crystal	symmetry	functional	real dielectric function ε1(633 nm)	ε2 at 633 nm
YbPd2Ge2	I4/mmm	DFT-r2SCAN	-6.6	10